Calculated properties

We ran PBEsol on an alpha-GeTe(11-20) slab (R3m) (d_slab = 10.4 Å) and found that its conduction band minimum below the vacuum level is 4.29 eV. Experimentally, GeTe (R3m) has an electron affinity of 4.2 eV (2e+20 carriers per cm³, from Al-Al2O3-GeTe junction, tunnelling).
When a Zn-for-Pt substitution in RuIrPtNiAl4 (Pmmm) (sublattice concentration 1/4) is calculated with MACE-MPA-0 (machine-learned potential), the ΔE_sub is 1.94 eV.
When Re2CrMoO12 (I4/mmm) is calculated with PBE, the theoretical electronic band gap is 0.00 eV.
When a neutral N-site vacancy in Ti2InN MAX phase (32-atom cell, chemical potentials of the pure elements) is calculated with LDA, the formation energy E_f is 5.49 eV.